formula; symmetry; functional; bulk modulus B0 [GPa]
Cr3Co6InGa2; Immm; PBEsol; 216
WTiRu6; P-6m2; PET-MAD-S 1.6 (machine-learned potential); 243